With the RPA on formation and cohesion (on r2SCAN's orbitals), we obtain for SrNb4O6 in P4/mmm an atomisation energy per atom within the random phase approximation (RPA) of 6.58 eV/atom and a random-phase-approximation (RPA) formation energy of -2.57 eV/atom.